{"compound": "Ga4Se3S", "space_group": "P3m1", "system": "neutral Se-on-S antisite, 32-atom cell, from the pure elements", "method": "LDA", "remark": "doubtful: it includes the strain energy of another functional's geometry", "E_form [eV]": 0.27}
{"compound": "Mg4SiGe", "space_group": "P4/mmm", "system": "neutral Ge vacancy (V(Ge)), 24-atom cell, chemical potentials of the pure elements", "method": "LDA", "remark": "doubtful", "E_form [eV]": 2.17}
{"compound": "ZrAl3-type TlPd3", "space_group": "I4/mmm", "system": "neutral interstitial H (H(i)), Pd-rich limit, 32-atom supercell", "method": "PET-OMat-S (machine-learned potential)", "E_form [eV]": -0.45}
{"compound": "ZnMg3O4", "space_group": "Pm-3m", "system": "neutral Zn on the Mg site (Zn(Mg)), 32-atom cell, chemical potentials of the pure elements", "method": "r²SCAN", "remark": "doubtful: it includes the strain energy of another functional's geometry", "E_form [eV]": 2.96}
{"compound": "LiB4Ge", "space_group": "Pmmm", "system": "neutral B vacancy (V(B)) (site 1 of 2), 24-atom cell, chemical potentials of the pure elements", "method": "PET-MAD-S 1.6 (machine-learned potential)", "E_form [eV]": 2.01}
{"compound": "Ti4CN3", "space_group": "Cmmm", "system": "neutral N vacancy (V(N)) (site 1 of 2), 32-atom cell, chemical potentials of the pure elements", "method": "PBEsol", "E_form [eV]": 2.90}
{"compound": "SnGe3Si2N8", "space_group": "Pm", "system": "neutral N vacancy (V(N)) (site 8 of 8), 28-atom cell, chemical potentials of the pure elements", "method": "LDA", "remark": "doubtful: it includes the strain energy of another functional's geometry", "E_form [eV]": 4.82}
{"compound": "gallium(III) phosphide", "system": "neutral Ga vacancy (V(Ga)), P-rich limit, 32-atom supercell", "method": "PBEsol", "E_form [eV]": 3.59}